{"formula": "clean (0001) facet of Ru", "case": "MoO2Cl2 adsorbed, 1.01 nm² cell", "xc": "optB88-vdW//r2SCAN+rVV10", "remark": "not checked against measurements; the adsorbed molecule has a nearly broken bond", "molecular adsorption energy (negative if bound) [eV]": -2.98}
{"formula": "amorphous SiO2 with 4.1 OH per nm²", "case": "WCl5 adsorbed on a full inhibitor layer of acetic acid (bound by AcOH + OH* → C2H3O2* + H2O; 3.4 per nm²), less one molecule per cell,, 1.45 nm² cell", "xc": "rev-vdW-DF2//r2SCAN+rVV10", "remark": "not checked against measurements; one patch of a glass that a learned potential made; the slab has a lower form", "molecular adsorption energy (negative if bound) [eV]": -1.09}
{"formula": "clean (110) facet of Mo", "case": "bis(tert-butylimido)bis(dimethylamido)molybdenum adsorbed on a full inhibitor layer of 3-hexyne (bound by hexyne → C6H9* + ½ H2; 3.3 per nm²), 1.54 nm² cell", "xc": "rev-vdW-DF2//r2SCAN+rVV10", "remark": "not checked against measurements; its electronic state is in doubt", "molecular adsorption energy (negative if bound) [eV]": -0.65}
{"formula": "NH₂/NH-terminated amorphous Si₃N₄ (4.3 NH₂/nm², 4.3 NH/nm²)", "case": "tricarbonyl(trimethylenemethane)ruthenium adsorbed on a full inhibitor layer of acetylacetone (enol) (bound by Hacac + NH2* → C5H7O2* + NH3; 3.4 per nm²), less one molecule per cell,, 1.16 nm² cell", "xc": "rev-vdW-DF2//r2SCAN+rVV10", "remark": "not checked against measurements; one patch of a glass that a learned potential made; the slab has a lower form", "molecular adsorption energy (negative if bound) [eV]": -0.58}
{"formula": "amorphous Al2O3 with 7.2 OH per nm²", "case": "isopropoxodimethylaluminium adsorbed on a full inhibitor layer of aniline (bound by aniline + OH* → C6H6N* + H2O; 4.5 per nm²), less one molecule per cell,, 1.11 nm² cell", "xc": "HSE06-D3(BJ)//r2SCAN+rVV10", "remark": "not checked against measurements; one patch of a glass that a learned potential made; the slab has a lower form", "molecular adsorption energy (negative if bound) [eV]": -1.06}
{"formula": "clean (0001) facet of Co", "case": "MoO2Cl2 adsorbed on a full inhibitor layer of acetic acid (bound by AcOH → C2H3O2* + ½ H2; 6.8 per nm²), 1.47 nm² cell", "xc": "rev-vdW-DF2//r2SCAN+rVV10", "remark": "not checked against measurements; the adsorbed precursor is ionized, so this holds only at about one per cell", "molecular adsorption energy (negative if bound) [eV]": -0.60}
{"formula": "bare Cu(111)", "case": "dichlorobis(cyclopentadienyl)hafnium adsorbed on a full inhibitor layer of acetylacetone (enol) (bound by Hacac → C5H7O2* + ½ H2; 2.7 per nm²), 1.48 nm² cell", "xc": "optB88-vdW//r2SCAN+rVV10", "remark": "not checked against measurements; the inhibitors move aside, over an unknown barrier", "molecular adsorption energy (negative if bound) [eV]": -1.03}
{"formula": "clean TiN(100) surface", "case": "trimethoxy(phenyl)silane adsorbed, 1.16 nm² cell", "xc": "RPBE//r2SCAN+rVV10", "remark": "not checked against measurements; crowded by its periodic images", "molecular adsorption energy (negative if bound) [eV]": 0.84}